Within DFT (r2SCAN), Sr2Zn7 (R-3m) is found to have a net magnetization of 0.00 Bohr magnetons per atom.
ErNiRh$_{2}$B (P4/mmm) was studied in DFT (r2SCAN) (remark: 4f moments left out), where its net magnetization equals 0.00 Bohr magnetons per atom.
Within r2SCAN+rVV10, InAsSe (P$\bar{1}$) is found to have a net magnetization of 0.00 Bohr magnetons per atom.
Cu2Ta4O11 (C2/c) was studied in hybrid DFT (HSE06), where its net magnetization equals 0.00 Bohr magnetons per atom.
Si$_{3}$C (P$\bar{4}$m2) was studied in DFT (r2SCAN), where its net magnetization equals 0.00 Bohr magnetons per atom.
TiAs$_{2}$ (Pnnm) was studied in DFT (r2SCAN), where its net magnetization equals 0.00 Bohr magnetons per atom.
Within DFT (r2SCAN), Nd$_{2}$Ni$_{2}$Ga (Immm) (remark: 4f moments left out) is found to have a net magnetization of 0.00 Bohr magnetons per atom.
LuNbN$_{2}$ (Pnma) was studied in DFT (r2SCAN), where its net magnetization equals 0.00 Bohr magnetons per atom.
YZn$_{11}$Al (Imm2) was studied in DFT (r2SCAN), where its net magnetization equals 0.00 Bohr magnetons per atom.
Within r2SCAN+rVV10, LaRhAl$_{6}$ (P4/mmm) is found to have a net magnetization of 0.00 Bohr magnetons per atom.
Within r2SCAN+rVV10, YGaS3 (Ama2) is found to have a net magnetization of 0.00 Bohr magnetons per atom.
Within hybrid DFT (HSE06), Cs$_{2}$ThTe$_{3}$ (C2/m) is found to have a net magnetization of 0.00 Bohr magnetons per atom.
Within DFT (PBEsol), SiTeS (P2$_{1}$/c) is found to have a net magnetization of 0.00 Bohr magnetons per atom.
2H-SnS$_{2}$ was studied in vdW-DF3-opt2, where its net magnetization equals 0.00 Bohr magnetons per atom.
Within DFT (r2SCAN), Sc$_{3}$Cu (Pnma) is found to have a net magnetization of 0.00 Bohr magnetons per atom.
Sc$_{5}$SiSe$_{4}$ (I4/m) was studied in DFT (PBEsol), where its net magnetization equals 0.00 Bohr magnetons per atom.
quartz-type GaAsO$_{4}$ was studied in r2SCANh, where its net magnetization equals 0.00 Bohr magnetons per atom.
CaMg$_{2}$Au$_{4}$ (I4/mmm) was studied in DFT (r2SCAN), where its net magnetization equals 0.00 Bohr magnetons per atom.
Y2TeO6 (P212121) was studied in DFT (r2SCAN), where its net magnetization equals 0.00 Bohr magnetons per atom.
Within rev-vdW-DF2, NbMoS$_{4}$ (R3m) is found to have a net magnetization of 0.00 Bohr magnetons per atom.
BaSrGa$_{4}$ (P6/mmm) was studied in DFT (r2SCAN), where its net magnetization equals 0.00 Bohr magnetons per atom.
Within DFT (r2SCAN), Sc$_{3}$Rh$_{5}$Si$_{2}$ (P4/mbm) is found to have a net magnetization of 0.00 Bohr magnetons per atom.
Within DFT (r2SCAN), HfAs (Fm$\bar{3}$m) is found to have a net magnetization of 0.00 Bohr magnetons per atom.
Within r2SCAN+U, HoCrTeO$_{6}$ (P$\bar{3}$1c) (remark: 4f moments left out) is found to have a net magnetization of 0.00 Bohr magnetons per atom.
Within r2SCAN+rVV10, Ag2HgGeS4 (I-4) is found to have a net magnetization of 0.00 Bohr magnetons per atom.
Within HSE06+D3, Ca2Ga2SeS4 (P-3m1) is found to have a net magnetization of 0.00 Bohr magnetons per atom.
Within r2SCANh, CaLaMgTaO6 (P21) is found to have a net magnetization of 0.00 Bohr magnetons per atom.
Sr$_{5}$Si$_{7}$ (P2$_{1}$/m) was studied in r2SCAN+rVV10, where its net magnetization equals 0.00 Bohr magnetons per atom.
SrCaAl$_{4}$ (F$\bar{4}$3m) was studied in DFT (r2SCAN), where its net magnetization equals 0.00 Bohr magnetons per atom.
Sr$_{2}$MgGe$_{2}$O$_{7}$ melilite was studied in hybrid DFT (HSE06), where its net magnetization equals 0.00 Bohr magnetons per atom.
half-Heusler MgNiSb (F$\bar{4}$3m) was studied in r2SCAN+rVV10, where its net magnetization equals 0.00 Bohr magnetons per atom.
Zr3C2H (P-3m1) was studied in DFT (r2SCAN) (remark: the magnetic order is undecided), where its net magnetization equals 0.10 Bohr magnetons per atom.